{"compound": "amorphous-phase SnO₂", "system": "reaction Sn-O + H2O → Sn-OH + H-O of one molecule with one Sn-O bond, product state, one 1.97 Å Sn–O bond chosen for a low-energy product, attacked Sn bonded to 5 O, leaving O bonded to 2 Sn at 142° to the reacting bond", "method": "r2SCAN+rVV10", "remark": "a learned potential made the glass; other bonds change too; the attacked bond doesn't fully break", "separation between the Sn under attack and the departing O [Å]": 2.09, "Sn–O_mol distance at the attacked Sn [Å]": 2.13, "distance of the transferred hydrogen atom from the molecule's oxygen atom [Å]": 3.52, "O···H distance (leaving atom to transferred atom) [Å]": 1.02}
{"compound": "amorphous-phase ZnSnO₃", "system": "reaction Sn-O + H2 → Sn-H + H-O of one molecule with one Sn-O bond, product, typical Sn–O bond of 2 Å, attacked Sn: 5 O, leaving O: 2 Sn, 1 Zn at 126°, 132° to the bond", "method": "r2SCAN+rVV10", "remark": "a learned potential made the glass; reducing the cations instead may be far more favourable; the attacked bond doesn't fully break", "separation between the Sn under attack and the departing O [Å]": 2.19, "r(Sn_attacked–H_mol) for the molecule's attacking atom [Å]": 1.79, "distance between the attacking H of the molecule and the transferred H [Å]": 2.10, "O···H distance (leaving atom to transferred atom) [Å]": 1.01}